[G₀W₀@r²SCAN] orthorhombic Ni2 Re1 in Immm: hot-electron lifetime at 2 eV (G0W0) = 4.0 fs, G0W0 electron inelastic mean free path at 2 eV = 2.01 nm, G0W0 electron inelastic mean free path at 5 eV = 1.8 nm, inelastic lifetime τ of 2 eV holes in the G0W0 approximation = 5.7 fs, inelastic mean free path (IMFP) of 2 eV holes from G₀W₀ = 1.4 nm
[PBEsol] cubic Al7 Ni3 in Im-3m: formation energy from the elements = -0.47 eV/atom
[r2SCAN] orthorhombic Hf1 O5 Y2 in Pnma: crystallographic density Dx = 6.61 g/cc, signed distance to the hull of all other phases (positive above) = 33 meV per atom, cohesive energy per atom = 7.44 eV/atom
[r2SCAN] tetragonal Hg1 Mg1 S4 Zn2 in I-42m, (110) surface: specific surface energy = 0.49 J/m2
[an optimally tuned hybrid (PBE-based)] ScInS3 in I41/amd: tuned amount of Fock exchange in the short range = 29.9 %, spread of the Wannier function used for tuning = 2.11 Å²
[r2SCAN] Ba3Sr3Sb2N2 in P63/mmc: compression modulus = 40 GPa
[r2SCAN] rhombohedral Ba3 Ni1 O4 in R-3c: formation energy from the elements = -2.38 eV/atom
[r²SCAN+rVV10] hexagonal Sn3 Te3 Y10 in P-62m: shear modulus G = 41 GPa, E-modulus = 101 GPa
[HSE06] orthorhombic Cu1 S3 Tl1 Zr1 in Cmcm: κL along the highest-κL direction (BTE, HSE06, 300 K) = 2.02 W/(m·K)
[PBEsol] orthorhombic Bi24 Nb2 O41 in P222: k²_max (thickness-shear mode) = 2.3 %, highest e31,f of a substrate-clamped film = 0.70 C/m2, highest thin-film figure of merit for energy harvesting (e31,f²/ε) = 1.4 GPa
[r2SCAN] orthorhombic Pt2 Sm5 Te2 in Cmcm: shear modulus G = 26 GPa, E-modulus = 69 GPa
[r2SCAN] inverse Heusler Fe2CoGa: compression modulus = 173 GPa
[r2SCAN] rhombohedral Rh5 Ru4 in R-3m: shear modulus G = 178 GPa, E-modulus = 447 GPa
[r2SCAN] orthorhombic Rh1 Si1 Ti1 in Pnma, (210) surface: specific surface energy = 2.14 J/m2
[Boltzmann transport at a constant relaxation time (r²SCAN's bands fitted to HSE06's, without spin-orbit coupling)] monoclinic Bi1 S6 Sc3 in P2_1/m, temperature: 900, bands: hse06, doping: 19: S (ne = 10¹⁹ cm⁻³, T = 900 K, constant τ) = -496 uV/K, m*_cond (10¹⁹ electrons/cm³, 900 K) = 1.43 m_0, Nv*K* (n-type, 10¹⁹ cm⁻³, 900 K) = 1.2, peak thermoelectric power factor (PF) for electrons at 900 K with a constant relaxation time of 10 fs = 28.7 μW/(cm K²), n-type PF_max (best axis, 900 K, τ = 10 fs) = 51.8 μW/(cm K²), peak σS² along the most favorable axis relative to σS² along the least favorable axis at equal n-type doping (900 K) = 3.3
[HSE06] Ba2CrTaO6 in P63/mmc: computed electronic band gap = 3.83 eV
[r²SCAN, with independent particles] monoclinic Co2 Pr4 Sn5 in C2/m, gap: HSE06, wavelength: 365, period: 100, width: 30, height: 150: optical constant n of the film at a wavelength of 365 nm = 2.72, Im(ñ) of the film at 365 nm = 2.43
[r²SCAN+rVV10] hexagonal K1 O2 Tb1 in P6_3/mmc: largest longitudinal-mode acousto-optic figure of merit = 0.94 10⁻¹⁵ s³/kg, highest value of the Brillouin figure n⁷p²/(ρv) = 45.1 10⁻⁹ m² s/kg, dn_avg/dP = 2.46 10⁻³ per GPa, largest stress-optical coefficient = 2.73 per TPa
[r2SCAN] orthorhombic Ba1 Ge6 N8 in Imm2: ε∞ (r2SCAN) = 5.12
[r2SCAN] monoclinic Mo1 Nb2 Ti3 in P2_1/m: volume per atom = 17.0 Å3/atom
[AMSET without the carriers' screening of phonons (r²SCAN's bands fitted to HSE06's, with spin-orbit coupling)] rhombohedral C1 Mg1 N2 in R-3m: AMSET hole drift mobility at T = 600 K = 2 cm²/(V s), peak thermoelectric power factor (PF) for holes calculated with AMSET at 600 K = 4.6 μW/(cm K²), S (AMSET, p = 10¹⁹ cm⁻³, T = 600 K) = 494 uV/K, maximum p-type thermoelectric figure of merit at 600 K (assumed κL) = 0.22, second-best-axis μp at 600 K computed with AMSET = 2 cm²/(V s), polar optical phonon scattering rate of holes in the pure crystal at 600 K = 493.6 per ps
[rev-vdW-DF2] rhombohedral Ga1 Pd1 Sr2 in R3m: formation energy from the elements = -0.55 eV/atom
[r2SCAN] rhombohedral Ba1 Li2 Pt1 in R3m: volume per atom = 24.5 Å3/atom
[r2SCAN] orthorhombic Ca2 S4 Sn1 in Pnma: r2SCAN Boltzmann-transport lattice thermal conductivity κl along the best-conducting direction at 300 K = 4.18 W/(m·K)
[HSE06] monoclinic In2Sb2C4N2H16S7 in C2/c: computed electronic band gap = 3.66 eV
[r2SCAN] cubic In1 Rh1 Sm4 in F-43m, (111) surface: specific surface energy = 1.03 J/m2
[r²SCAN+rVV10] hexagonal perovskite Ba5Ta4O15: crystallographic density Dx = 8.04 g/cc, signed distance to the hull of all other phases (positive above) = -55 meV per atom, cohesive energy per atom = 7.02 eV/atom
[HSE06] monoclinic Ge1 Sb3 Te6 in P2_1/m: computed electronic band gap = 0.00 eV
[r2SCAN] tetragonal Ag1 Ga1 Se4 Zn2 in I-4: net magnetic moment μ = 0.00 μB/atom
[strained cells' levels (r²SCAN, without spin-orbit coupling)] CaBi4O9 in P2/c: electron DP constant = 2.4 eV
[r2SCAN] Co4Ga3Ge in R3, (01-12) surface: specific surface energy = 1.71 J/m2
[r2SCAN] monoclinic Fe8 Si1 in C2/m, (510) surface: specific surface energy = 2.54 J/m2